DFT results

| Compound | Symmetry | System | Theory | Remark | ZPL of the conduction-band-to-defect transition (initial charge state +5) [eV] | Lattice relaxation energy for electron capture by the +5 charge state [eV] | Emission maximum assuming radiative electron capture by a center of charge +5 [eV] | PL FWHM (300 K, electron capture, initial charge +5) [eV] |
|---|---|---|---|---|---|---|---|---|
| divanadium pentoxide | Pnma | vanadium interstitial | r2SCAN+rVV10 with HSE06 band edges | further charges may be stable | 1.80 | 0.42 | 1.38 | 0.38 |